Computed values

Q: What does r²SCAN give for cubic HfCuZn2 in F-43m?
A: The average Bader charge of Hf is 1.43 e, the average Bader charge of Cu is -0.77 e and the average Bader charge of Zn is -0.33 e.

Q: What does r2SCAN+U give for Cu3SnBr2F6 in C2/m?
A: The average Bader charge of Cu is 0.84 e, the average Bader charge of Sn is 2.85 e, the average Bader charge of Br is -0.46 e and the average Bader charge of F is -0.74 e.

Q: What does r2SCAN+rVV10 give for monoclinic Tl3Pr2TbS6 in C2/m?
A: The average Bader charge of Tl is 0.61 e, the average Bader charge of Pr is 1.95 e, the average Bader charge of Tb is 1.94 e and the average Bader charge of S is -1.28 e.

Task: estimate the r²SCAN result for YPdPt2 in P4/mmm.
Answer: average Bader charge of Y 1.78 e, average Bader charge of Pd -0.34 e and average Bader charge of Pt -0.72 e

Task: estimate the r²SCAN result for Sc4PdZn2Al in R-3m.
Answer: average Bader charge of Sc 1.46 e, average Bader charge of Pd -2.07 e, average Bader charge of Zn -1.22 e and average Bader charge of Al -1.32 e

Task: estimate the r2SCAN+rVV10 result for monoclinic La6GeSe3S2 in C2/m.
Answer: average Bader charge of La 1.57 e, average Bader charge of Ge -1.90 e, average Bader charge of Se -1.46 e and average Bader charge of S -1.58 e

Q: What does r2SCAN+rVV10 give for C7H8S3 in P212121?
A: The average Bader charge of C is -0.14 e, the average Bader charge of H is 0.07 e and the average Bader charge of S is 0.14 e.

Q: What does r2SCAN+rVV10 give for trigonal iron thiogallate (FeGa2S4) in P-3m1?
A: The average Bader charge of Fe is 1.18 e, the average Bader charge of Ga is 1.28 e and the average Bader charge of S is -0.94 e.

Q: What does r²SCAN give for Sr6ZrO8 in Fm-3m?
A: The average Bader charge of Sr is 1.56 e, the average Bader charge of Zr is 2.58 e and the average Bader charge of O is -1.49 e.

Q: What does r2SCAN+rVV10 give for rhombohedral K2Pd3PtSe6 in R-3m?
A: The average Bader charge of K is 0.82 e, the average Bader charge of Pd is 0.11 e, the average Bader charge of Pt is 0.17 e and the average Bader charge of Se is -0.36 e.

Q: What does r²SCAN give for Sr3PtGa3Ge2 in P-62m?
A: The average Bader charge of Sr is 1.32 e, the average Bader charge of Pt is -1.42 e, the average Bader charge of Ga is 0.01 e and the average Bader charge of Ge is -1.28 e.

Task: estimate the r²SCAN result for Y2Pd5In in I4mm.
Answer: average Bader charge of Y 1.73 e, average Bader charge of Pd -0.74 e and average Bader charge of In 0.25 e

Task: estimate the r²SCAN result for monoclinic Mg3Au6In in P21/m.
Answer: average Bader charge of Mg 1.64 e, average Bader charge of Au -0.92 e and average Bader charge of In 0.64 e

Task: estimate the r2SCAN+rVV10 result for orthorhombic CsTl4Br5 in Immm.
Answer: average Bader charge of Cs 0.82 e, average Bader charge of Tl 0.67 e and average Bader charge of Br -0.70 e

Q: What does r2SCAN+U give for triclinic Li3Ni5OF11 in P1?
A: The average Bader charge of Li is 0.92 e, the average Bader charge of Ni is 1.45 e, the average Bader charge of O is -1.26 e and the average Bader charge of F is -0.79 e.

Task: estimate the r2SCAN+rVV10 result for rhombohedral BaTi4Se8 in R-3m.
Answer: average Bader charge of Ba 1.52 e, average Bader charge of Ti 1.68 e and average Bader charge of Se -1.03 e

Q: What does r2SCAN+rVV10 give for hexagonal Ba3V2S7 in P63?
A: The average Bader charge of Ba is 1.51 e, the average Bader charge of V is 1.57 e and the average Bader charge of S is -1.10 e.

Task: estimate the r2SCAN+rVV10 result for C18H17ClFNOS in P21.
Answer: average Bader charge of F -0.69 e

Q: What does r²SCAN give for triclinic Y2S6O21 in P-1?
A: The average Bader charge of Y is 2.44 e, the average Bader charge of S is 4.03 e and the average Bader charge of O is -1.38 e.

Task: estimate the r2SCAN+rVV10 result for monoclinic C4H7O3N in Pc.
Answer: average Bader charge of C 0.81 e, average Bader charge of H 0.27 e, average Bader charge of O -1.26 e and average Bader charge of N -1.36 e

Q: What does r²SCAN give for rhombohedral Y2Cu12Al5 in R-3m?
A: The average Bader charge of Y is 1.75 e, the average Bader charge of Cu is -0.71 e and the average Bader charge of Al is 1.08 e.

Task: estimate the r²SCAN result for nitratine (NaNO3) in R-3c.
Answer: average Bader charge of Na 0.90 e, average Bader charge of N 0.91 e and average Bader charge of O -0.60 e

Task: estimate the r²SCAN result for rhombohedral Au3SbS3 in R3c.
Answer: average Bader charge of Au 0.14 e, average Bader charge of Sb 1.17 e and average Bader charge of S -0.53 e

Q: What does r²SCAN give for monoclinic Ba6AuGa2N in P21/c?
A: The average Bader charge of Ba is 1.12 e, the average Bader charge of Au is -1.20 e, the average Bader charge of Ga is -1.82 e and the average Bader charge of N is -1.86 e.